{"formula": "Cr3Ge", "sg": "Pm-3n, cubic", "case": "-3% isotropic strain within the (111) plane", "xc": "HSE06", "wavenumber of the lowest-lying optical phonon at the Brillouin zone centre (negative if imaginary) [cm^-1]": 165.8}
{"formula": "AgPdAl2", "sg": "Fm-3m, cubic", "xc": "SevenNet-l3i5 (machine-learned potential)", "wavenumber of the lowest-lying optical phonon at the Brillouin zone centre (negative if imaginary) [cm^-1]": 69.30}
{"formula": "LuTaSe4", "sg": "P2/c, monoclinic", "xc": "PET-OMat-S (machine-learned potential)", "wavenumber of the lowest-lying optical phonon at the Brillouin zone centre (negative if imaginary) [cm^-1]": 43.63}
{"formula": "CdZn2SeTeS", "sg": "Cm, monoclinic", "xc": "r2SCAN", "wavenumber of the lowest-lying optical phonon at the Brillouin zone centre (negative if imaginary) [cm^-1]": 29.87}
{"formula": "1T-platinum diselenide", "case": "strained +1.5% in shear between [11-20] and [0001]", "xc": "optB88-vdW", "wavenumber of the lowest-lying optical phonon at the Brillouin zone centre (negative if imaginary) [cm^-1]": 161.1}
{"formula": "MnFeGa", "sg": "I4mm", "xc": "PBEsol", "wavenumber of the lowest-lying optical phonon at the Brillouin zone centre (negative if imaginary) [cm^-1]": 217.8}
{"formula": "CuAu-ordered copper indium sulfide", "sg": "P-4m2, tetragonal", "case": "+0.5% isotropic strain within the (001) plane", "xc": "r2SCAN", "wavenumber of the lowest-lying optical phonon at the Brillouin zone centre (negative if imaginary) [cm^-1]": 66.37}
{"formula": "Hf2Si3C5", "sg": "Imm2, orthorhombic", "xc": "PBEsol", "wavenumber of the lowest-lying optical phonon at the Brillouin zone centre (negative if imaginary) [cm^-1]": 112.7}
{"formula": "NbV2C2", "sg": "R-3m, rhombohedral", "xc": "HSE06", "wavenumber of the lowest-lying optical phonon at the Brillouin zone centre (negative if imaginary) [cm^-1]": 162.6}
{"formula": "CdZn5SSe5", "sg": "Cm", "xc": "Stillinger-Weber (force field)", "wavenumber of the lowest-lying optical phonon at the Brillouin zone centre (negative if imaginary) [cm^-1]": 72.91}
{"formula": "HfPtS3Te", "sg": "P3m1", "xc": "r²SCAN+D3(BJ)", "wavenumber of the lowest-lying optical phonon at the Brillouin zone centre (negative if imaginary) [cm^-1]": 22.86}
{"formula": "HfCuZn", "sg": "Immm, orthorhombic", "xc": "PBEsol", "wavenumber of the lowest-lying optical phonon at the Brillouin zone centre (negative if imaginary) [cm^-1]": 43.05, "e-ph coupling constant": 0.591, "electronic mean free path at T = 300 K [nm]": 3.761}
{"formula": "chalcopyrite copper gallium telluride", "case": "ε_[100] = +3%, uniaxial", "xc": "PET-OMat-S (machine-learned potential)", "wavenumber of the lowest-lying optical phonon at the Brillouin zone centre (negative if imaginary) [cm^-1]": 52.34}
{"formula": "HfNb3Ga2N2", "sg": "P3m1, trigonal", "xc": "PBEsol", "wavenumber of the lowest-lying optical phonon at the Brillouin zone centre (negative if imaginary) [cm^-1]": 74.77, "ab-plane electron-phonon resistivity at 300 K [uOhm cm]": 29.30, "300 K lattice-scattering resistivity along c [uOhm cm]": 149.6, "e-ph coupling constant": 0.689, "electronic mean free path at T = 300 K [nm]": 3.162}
{"formula": "3R-WS2", "sg": "R3m", "case": "+2.4% shear strain between [11-20] and [1-100]", "xc": "HSE06+D3", "wavenumber of the lowest-lying optical phonon at the Brillouin zone centre (negative if imaginary) [cm^-1]": 307.5}
{"formula": "CaYIr4", "sg": "F-43m, cubic", "xc": "HSE06", "wavenumber of the lowest-lying optical phonon at the Brillouin zone centre (negative if imaginary) [cm^-1]": 22.34}
{"formula": "MgCd3Zn2Se6", "sg": "P3m1, trigonal", "case": "+2.4% isotropic strain within the (11-20) plane", "xc": "PBEsol", "wavenumber of the lowest-lying optical phonon at the Brillouin zone centre (negative if imaginary) [cm^-1]": 22.63}
{"formula": "W4NiGaC2", "sg": "P-6m2, hexagonal", "xc": "PBEsol", "wavenumber of the lowest-lying optical phonon at the Brillouin zone centre (negative if imaginary) [cm^-1]": 49.82}
{"formula": "Ga4NAs3", "sg": "Pmm2, orthorhombic", "xc": "PBEsol", "wavenumber of the lowest-lying optical phonon at the Brillouin zone centre (negative if imaginary) [cm^-1]": 65.72}
{"formula": "MgY2Ag", "sg": "P4mm, tetragonal", "xc": "PBEsol", "wavenumber of the lowest-lying optical phonon at the Brillouin zone centre (negative if imaginary) [cm^-1]": 90.07, "ab-plane electron-phonon resistivity at 300 K [uOhm cm]": 75.24, "300 K lattice-scattering resistivity along c [uOhm cm]": 105.1, "e-ph coupling constant": 0.987, "electronic mean free path at T = 300 K [nm]": 1.728}
{"formula": "TlRbBi2S4", "sg": "C2", "case": "on the lattice of CsRbBi2S4", "xc": "HSE06", "wavenumber of the lowest-lying optical phonon at the Brillouin zone centre (negative if imaginary) [cm^-1]": -45.51}
{"formula": "Hf6PtAl2", "sg": "P-62m, hexagonal", "xc": "HSE06", "wavenumber of the lowest-lying optical phonon at the Brillouin zone centre (negative if imaginary) [cm^-1]": 88.16}
{"formula": "HfPtSi", "sg": "Imm2, orthorhombic", "xc": "r2SCAN", "wavenumber of the lowest-lying optical phonon at the Brillouin zone centre (negative if imaginary) [cm^-1]": 86.67}
{"formula": "AgZn2AlS4", "sg": "I-42m", "case": "on the lattice of NaZn2AlS4", "xc": "r2SCAN", "wavenumber of the lowest-lying optical phonon at the Brillouin zone centre (negative if imaginary) [cm^-1]": 59.41, "mean clamped-ion dielectric constant": 5.391, "polarization-averaged long-wavelength refractive index": 2.322, "optical birefringence (extraordinary minus ordinary)": -0.070}